First-principles data

Within r²SCAN, Sr2HfPbO6 (Fm-3m) (remark: doubtful) is found to have an electron effective mass of 0.34 m_e.